Calculated properties

Mg2Al2Te2S3 (P-3m1) by r2SCAN meta-GGA => ΔE_f -1.16 eV/atom
NbFe6Ge6 (P6/mmm) by r2SCAN meta-GGA => ΔE_f -0.11 eV/atom
Li3GdSb2 (P-3m1) by r2SCAN meta-GGA => ΔE_f -0.96 eV/atom
GeSi2As3 (C2/m) by r2SCAN meta-GGA => ΔE_f -0.10 eV/atom